Simulation summary

r²SCAN run on V₂IrPd₃ (Pmm2) finished: elastic stiffness constant C11 = 361 GPa, elastic stiffness constant C12 = 162 GPa, elastic stiffness constant C13 = 92.2 GPa, elastic stiffness constant C22 = 290 GPa, elastic stiffness constant C23 = 197 GPa, elastic stiffness constant C33 = 300 GPa
HSE run on La4Si4I3 (C2/m) finished: computed fundamental gap including spin–orbit effects = 0.00 eV
r2SCAN+rVV10 run on C₁₇H₁₃BrN₄O₂S (P-1) finished: shortest C–Br bond length = 1.90 Å
r²SCAN run on W₂Fe₃Al₂ (R3m) finished: shortest W–Fe bond length = 2.42 Å, shortest Fe–Al bond length = 2.43 Å
r²SCAN run on KAg(NO3)4 (P21/c) finished: formation enthalpy = -0.46 eV/atom
r²SCAN run on Fe4Ni15Cu (P4/mmm) finished: 3d orbital population per Fe atom (occupied states) = 6.6, occupied Fe 3d band centre relative to EF = -3.76 eV, 3d orbital population per Ni atom (occupied states) = 8.8, occupied Ni 3d band centre relative to EF = -2.40 eV, 3d orbital population per Cu atom (occupied states) = 9.7, occupied Cu 3d band centre relative to EF = -3.06 eV
r²SCAN run on Ir₂In₉ (P2₁/c) finished: N_5d(EF) of Ir in states/(eV·Ir atom) = 0.26, N_5s(EF) of In in states/(eV·In atom) = 0.062, N_5p(EF) of In in states/(eV·In atom) = 0.19
r²SCAN run on Ho₂CoIn₈ (P4/mmm) finished: free-carrier plasma frequency = 4.20 eV, rms Fermi velocity ⟨v_F²⟩^(1/2) = 6.29 ×10⁵ m/s, product of electrical resistivity ρ and carrier mean free path λ = 19.0 ×10⁻¹⁶ Ω m², lowest plasma frequency ωp = 2.95 eV, plasma frequency along the direction where it is highest = 4.70 eV, ρλ product along the best axis = 15.6 ×10⁻¹⁶ Ω m²
HSE run on Na₃Er₂BiTe₆ (C2/m) (remark: 4f levels left out) finished: computed minimum direct band gap = 2.74 eV
r²SCAN run on La₃ZnSn₃ (C2/m) finished: worst-axis ρ0λ = 79.0 ×10⁻¹⁶ Ω m², transport spin polarisation = -9 %
r2SCAN+rVV10 run on C10H12FeN6O2PdS4 (P-1) finished: 3p orbital population per S atom (occupied states) = 4.2, occupied S 3p band center relative to the valence band maximum = -4.28 eV
r²SCAN run on K₂MgSi₃O₈ (P1) finished: distance to the convex hull = 0.0 meV/atom, cohesive energy (E_coh) = 5.74 eV/atom, D_calc = 2.57 g/cm³; vs measured: K2MgSi3O8 (second phase formed on cooling): density 2.56 g/cm³
r²SCAN run on NdNi₂Al₃ (P6/mmm) finished: ε2^inter(3 eV) = 13, ε2^inter(5 eV) = 10
r2SCAN+rVV10 run on Co2PdTe6 (P-31m) finished: 3d orbital population per Co atom (occupied states) = 8.0, occupied Co 3d band centre relative to EF = -1.69 eV, 4d orbital population per Pd atom (occupied states) = 9.1, occupied Pd 4d band centre relative to EF = -3.78 eV, 5s orbital population per Te atom (occupied states) = 1.9, occupied Te 5s band centre relative to EF = -11.58 eV
r²SCAN run on Ca₅AuGa₄ (P4/mmm) finished: shortest Ca–Au bond length = 3.13 Å, shortest Ca–Ga bond length = 3.13 Å
r2SCAN+rVV10 run on Sr₆Bi₂PI₃ (C2/m) finished: shortest Sr–P bond length = 3.04 Å, shortest Sr–Bi bond length = 3.27 Å, shortest Sr–I bond length = 3.51 Å
r2SCAN+rVV10 run on Y₄AlSe₂ (Cmcm) finished: volume-normalised absorption cross-section of a small spherical particle in water over 400–700 nm = 23 μm²/μm³, volume-normalised absorption cross-section of a small spherical particle in water over 700–1350 nm = 8.4 μm²/μm³
r2SCAN+U+rVV10 run on Mn(N2H5)Cl3·2H2O (P21/c) finished: effective electron mass along a* = 0.51 mₑ, effective mass of electrons along the crystallographic c axis = 0.62 mₑ, electron effective mass me* along the b direction = 0.82 mₑ
r²SCAN run on La4AgGeN (Cmcm) finished: solar absorptance of an opaque sample = 50 %, fraction of daylight transmitted by a 10-nm-thick film = 33 %, width of the hyperbolic region = 0.00 eV, mean ε2 over 800–2500 nm (interband only, no Drude term) = 29
r²SCAN run on Y₂Ga₃Sn (Pmm2) finished: volume = 22.1 A^3/atom
r²SCAN run on Sr2ScNbO6 (C2/m) finished: hole effective mass along the b axis = 1.7 mₑ, m*h,∥c = 1.7 mₑ, effective hole mass mh along the reciprocal axis a* = 7.1 mₑ
r2SCAN+rVV10 run on RbSnSeS₂ (P-1) finished: 4p orbital population per Rb atom (occupied states) = 6.0, occupied Rb 4p band center relative to the valence band maximum = -10.41 eV, 5s orbital population per Sn atom (occupied states) = 1.2, occupied Sn 5s band center relative to the valence band maximum = -7.97 eV, 5p orbital population per Sn atom (occupied states) = 2.0, 4p orbital population per Se atom (occupied states) = 4.4
r²SCAN run on BaPd2Au3 (P6/mmm) finished: average net Bader charge per Ba atom = 1.36 e, average net Bader charge per Pd atom = -0.19 e, average net Bader charge per Au atom = -0.33 e
HSE run on Au₅AlSn₂ (C2/m) finished: computed E_gap = 0.00 eV
r²SCAN run on Ca₂RuOsO₆ (P2₁/m) finished: computed fundamental gap including spin–orbit effects = 0.00 eV
r2SCAN+rVV10 run on Ba₃NdInS₆ (R-3c) finished: m*_DOS (electrons) = 0.56 mₑ, NC (300 K) = 1.1e+19 cm^-3, E_CB2 − E_CB1 = 0.17 eV, effective mass of a hole (m*h) = 2.2 mₑ, density of states effective mass of holes = 6.4 mₑ, valence-band effective DOS at 300 K = 4e+20 cm^-3
r2SCAN+rVV10 run on Rb2BiInTe4 (I-42m) finished: energy offset between the first and second valence bands = 0.76 eV
r²SCAN run on ScNiRhSi2 (I-4m2) finished: free-carrier plasma frequency = 3.87 eV, rms Fermi velocity ⟨v_F²⟩^(1/2) = 3.88 ×10⁵ m/s, product of electrical resistivity ρ and carrier mean free path λ = 15.5 ×10⁻¹⁶ Ω m², lowest plasma frequency ωp = 3.12 eV, plasma frequency along the direction where it is highest = 5.04 eV, ρλ product along the best axis = 9.91 ×10⁻¹⁶ Ω m²
r²SCAN run on MgAuF₆ (C2/c) finished: spacing between the uppermost valence band and the next one of like spin = 0.93 eV
r²SCAN run on Hf₄AuPN₂ (P-6m2) finished: ⟨V_Bader⟩(Hf) = 12.6 Å³, ⟨V_Bader⟩(Au) = 26.1 Å³, ⟨V_Bader⟩(P) = 20.2 Å³, ⟨V_Bader⟩(N) = 12.5 Å³
r²SCAN run on Ni₄Rh₂Cu₃ (C2/m) finished: μ_0M_s = 0.52 T, DOS spin polarization at EF = -67 %
r²SCAN run on La₂Ni₄CuSb₃ (P-4m2) finished: unscreened intraband plasma energy = 3.17 eV, minimum Drude plasma frequency over polarization directions = 1.88 eV, first (lowest) plasmon energy = 13.85 eV, solar absorptance of an opaque sample = 49 %, fraction of daylight transmitted by a 10-nm-thick film = 32 %, width of the hyperbolic region = 0.00 eV